- MoGeSi (No. 11): GGA-PBEsol N(E) within ~0.4 eV of E_F 0.132 states/eV per atom
- W₃GeSi₅ (No. 42), In substituting for Si (InSi) (next to 1 Ge, 4 Si and 5 W), 6.67% In: optB88-vdW (remark: doubtful) N(E) within ~0.4 eV of E_F 0.189 states/eV per atom
- Be₄NiSi (No. 216): GGA-PBEsol (remark: doubtful) N(E) within ~0.4 eV of E_F 0.255 states/eV per atom
- Ti8C5 (R-3m): GGA-PBEsol N(E) within ~0.4 eV of E_F 0.504 states/eV per atom
- CoPtSi4 (R-3m), Al substituting for Co, 1 in 4: r²SCAN N(E) within ~0.4 eV of E_F 0.254 states/eV per atom
- rock-salt HfN (No. 225): PBE+rVV10L (remark: doubtful) N(E) within ~0.4 eV of E_F 0.303 states/eV per atom
- BaFe₂Se₃ (No. 63): LDA N(E) within ~0.4 eV of E_F 0.696 states/eV per atom
- TiN (No. 139), under -0.75% of biaxial strain in the (001) plane: GGA-PBEsol N(E) within ~0.4 eV of E_F 0.404 states/eV per atom